DFT results

When SnHfO4 [I41/a] is calculated with optB88-vdW, the volume is 12 Å³ per atom.
We ran PBE on rhombohedral Pb3Sn [R3m] and found that its bulk modulus is 28 GPa.
When rhombohedral GaAlP2 [R3m] (at 3 GPa) is calculated with r²SCAN, the volume is 20 Å³ per atom.
When monoclinic Al3B5N4P4 [Cm] (-4.5% uniaxial strain along [100], other dimensions held) is calculated with PBE+D3(BJ), the mean distance to the nearest neighbour is 1.699 Å, the shortest distance from Al to its first shell of neighbours is 1.844 Å and the longest distance from Al to its first shell of neighbours is 2.375 Å.
We ran WC on smithsonite (ZnCO3) [R-3c] (+0.5% biaxial strain in the (0001) plane) and found that its hole mass (harmonic mean over directions) is 1.686 m_e, its energy relative to the unstrained cell is 0.413 meV/atom and its mean in-plane stress, positive in tension is 1.446 GPa.
We ran GFN1-xTB (tight binding) on trigonal GeSi7C8 [P3m1] (+1% uniaxial strain along [0001]) and found that its calculated smallest direct gap is 3.192 eV.
We ran revTPSS on monoclinic YSc2In3N6 [C2/m] (+1% biaxial strain in the (010) plane) (remark: doubtful) and found that its hole mass (harmonic mean over directions) is 0.558 m_e.
We ran PBEsol+U on tetragonal Hf2SnSiO8 [I-4m2] and found that its calculated smallest direct gap is 3.473 eV.
When HfZrO4 [Pc] is calculated with PBE, the calculated smallest direct gap is 4.351 eV.
When rhombohedral Si3C [R3m] (at 10 GPa) is calculated with PBEsol, the volume is 13 Å³ per atom.
We ran PBE on rhombohedral NaYbS2 [R-3m] (on the lattice of NaYbSe2) and found that its mean electron mass is 0.65 electron masses.
We ran PBE on orthorhombic Na3VSb2Cl2 [Fmm2] and found that its energy of formation is -0.7 eV per atom.